Computed values

HfNbNi₂ in P4/mmm | SevenNet-l3i5 (machine-learned potential) | ΔHf -0.28 eV per atom